Q: What does PBEsol give for Zr at the Σ3 (112)[1-10] symmetric tilt grain boundary in bcc Mo (one solute atom per 0.73 nm²) (remark: only its sign in r2SCAN was checked against measurements)?
A: The Rice-Wang embrittlement energy per solute atom, signed negative for embrittlers and positive for cohesion enhancers, solute at its lowest-energy site on either fracture surface is -0.99 eV.

Task: estimate the r2SCAN result for Mo at the Σ5 (310)[001] symmetric tilt grain boundary in fcc Cu (one solute atom per 0.81 nm²) (remark: only its sign was checked against measurements).
Answer: Δ(2γ_int) per solute atom in the Rice-Wang model, solute in the as-cleaved position (negative = embrittling) 1.15 eV and ΔW_sep (solute at its as-cleaved surface site) 0.23 J/m2